Within r2SCAN+rVV10, borosilicate glass with an atomic ratio B:Si = 4:15 (modeled as Si30B8O72) (over 5 cells of 110 atoms) (remark: the glass is a bond-switching model) is found to have a calculated median gap at Γ with tail states of 6.21 eV.